DFT results

1. ZnS (F4̄3m), slip by 1/2[1-10] on (111), shuffle-set slip, in-plane biaxial strain of +2% (positive = tensile): PBEsol on r2SCAN geometries (remark: not checked against measurements) γus (normal relaxation only) 972 mJ/m²